First-principles data

When a (001) surface slab of CsNaZnS$_2$ (thickness ≈ 8 Å, indices referred to the ordered cell) is calculated with BLYP, the calculated VBM–CBM gap is 2.08 eV.

When Sn3Si3N8 (space group Imm2) is calculated with DD-PBE0, the calculated VBM–CBM gap is 2.93 eV.

We ran hybrid DFT (HSE06) on the Rh$_2$NiAl(110) surface (space group Fm$\bar{3}$m) (thickness t = 4.2 Å) and found that its calculated VBM–CBM gap is 0.00 eV.

When Sn$_5$GeSi$_6$N$_{16}$ (space group P1) is calculated with GW (G₀W₀@PBEsol), the calculated VBM–CBM gap is 2.98 eV.

When MgCd$_2$Te$_2$Se (space group P1) is calculated with DFT (r2SCAN), the calculated VBM–CBM gap is 1.63 eV.

We ran DFT (PBEsol) on YSc3Al2N6 (space group Pm) and found that its calculated VBM–CBM gap is 0.87 eV.

We ran DFT (r2SCAN) on Hg$_2$Mg$_3$STe$_4$ (space group Cm) (remark: doubtful: the gap is so narrow that the bands may be crossed or inverted) and found that its calculated VBM–CBM gap is 0.05 eV.

When Cd$_4$SnS$_5$ (space group I4/mmm) is calculated with r2SCAN+SOC, the calculated VBM–CBM gap is 0.00 eV.

When Ca2Mg3Zn (space group P63/mmc) is calculated with hybrid DFT (HSE06), the calculated VBM–CBM gap is 0.00 eV.

We ran PBEsol+DMFT on the SbVO$_4$(001) surface (space group P2$_1$/c) (thickness t = 5.2 Å) (remark: not the ground state) and found that its calculated VBM–CBM gap is 1.26 eV.

We ran hybrid DFT (HSE06) on the RuRh$_2$Pd(110) surface (space group P4/mmm) (thickness t = 5.7 Å) and found that its calculated VBM–CBM gap is 0.00 eV.

We ran DFT (r2SCAN) on the MoNiB$_2$(010) surface (space group P2$_1$/m) (thickness t = 9.1 Å) and found that its calculated VBM–CBM gap is 0.00 eV.

When a (001) film of LaIr4Ge6 (about 9 Å thick (on the ordered crystal's own axes), with Si for the outermost Ge) is calculated with HSE12s+SOC, the calculated VBM–CBM gap is 0.00 eV.

When the SrMnSb$_2$(101) surface (space group P4/nmm) (thickness t = 12.2 Å) is calculated with DFT (r2SCAN) (remark: not the ground state), the calculated VBM–CBM gap is 0.00 eV.

We ran hybrid DFT (HSE06) on Al$_3$B$_2$N$_4$P (space group Imm2) and found that its calculated VBM–CBM gap is 0.00 eV.

We ran hybrid DFT (HSE06) on TaPtSi (space group F$\bar{4}$3m) and found that its calculated VBM–CBM gap is 0.00 eV.

We ran HSE06+D3(BJ) on a sheet of Bi4Sb2SeTe8 (space group Cm) (2 layers) and found that its calculated VBM–CBM gap is 0.93 eV.

We ran DFT (PBEsol) on the KCN(010) surface (space group Cc) (thickness t = 10.9 Å) and found that its calculated VBM–CBM gap is 5.07 eV.

We ran hybrid DFT (HSE06) on the (010) surface of LuSeO3Cl (space group Pnma) (3.4 Å film) and found that its calculated VBM–CBM gap is 6.20 eV.

When the (10-10) surface of Y2FeCo3 (space group P63/mmc) (8.8 Å film) is calculated with DFT (PBEsol), the calculated VBM–CBM gap is 0.00 eV.

When the Cd$_2$ZnS$_2$Te(100) surface (space group Imm2) (thickness t = 8.3 Å) is calculated with hybrid DFT (HSE06), the calculated VBM–CBM gap is 2.31 eV.

We ran BLYP on NiAg$_2$Cu$_4$ (space group Cm) and found that its calculated VBM–CBM gap is 0.00 eV.

We ran DFT (PBEsol) on the LiBaGaP$_2$(100) surface (space group C2/m) (thickness t = 16.2 Å) and found that its calculated VBM–CBM gap is 0.35 eV.

When the orthorhombic perovskite CaHfS$_3$(100) surface (thickness t = 3.5 Å) is calculated with hybrid DFT (HSE06), the calculated VBM–CBM gap is 1.43 eV.